Computed values

- 4H-carborundum, silicon-site copper, 4H polytype, charge -2, spin 1/2, on the hexagonal site of Si, about Cs symmetry, nucleus: C with 3 Si at 1.82 to 1.85 Å and 1 Cu at 2.01 Å, 2.01 Å from the atom with the most spin, mean of 2 alike: r2SCAN on HSE06 geometries net spin on the atom (in its Voronoi cell) 0.195 electrons
- diamond cubic Si (space group Fd-3m), interstitial Rh, charge 0, spin 1/2, about C2v symmetry, nucleus: Si with 4 Si at 2.36 to 2.39 Å and 1 Rh at 2.73 Å, 2.73 Å from the atom with the most spin, mean of 4 alike: DD-PBE0 on HSE06 geometries (remark: sensitive to the k-mesh) net spin on the atom (in its Voronoi cell) 0.022 electrons
- monoclinic hafnium(IV) oxide, hafnium-site phosphorus, charge 0, spin 1/2, about C1 symmetry, nucleus: P with 3 O at 1.57 to 1.59 Å, part of the defect and with the most spin: r2SCAN on HSE06 geometries (remark: this charge is never the stable one) net spin on the atom (in its Voronoi cell) 0.557 electrons
- α-quartz SiO2 (space group P3221), Cu on Si's site, charge +1, spin 2, about C2 symmetry, nucleus: Si with 4 O at 1.60 to 1.65 Å, 3.08 Å from the atom with the most spin, mean of 2 alike: r2SCAN on HSE06 geometries (remark: a lower, rearranged state exists) net spin on the atom (in its Voronoi cell) -0.001 electrons